We ran LDA on VNi2Ga (Fm-3m) and found that its c<sub>44</sub> is 122.1 GPa and its ν<sub>H</sub> is 0.414.
We ran MACE-MPA-0 (machine-learned potential) on Hf<sub>2</sub>O<sub>8</sub>SiSn (I-4m2) and found that its bulk modulus B is 198 GPa.
When HNTi (F-43m) is calculated with HSE06 (remark: doubtful), the frequency of the lowest Γ-point optical mode (negative values denote imaginary frequencies) is 86.57 1/cm.
Experimentally, unstrained O2Ti (anatase, I41/amd) has a = 3.785, c = 9.514 Å and a density of 3.9 g/cm³. We ran r2SCAN on anatase O<sub>2</sub>Ti (I4<sub>1</sub>/amd) ((100) plane strained biaxially by +1%) and found that its lattice constant c is 9.686 Å, its ρ is 3.813 g/cm^3, its mean distance to the closest neighbouring atom is 1.938 Å, its minimum first-shell coordination distance d<sub>min</sub> of Ti is 1.929 Å, its longest Ti bond length in the first coordination shell is 2.016 Å and its lattice strain perpendicular to the (100) planes is -0.804 %.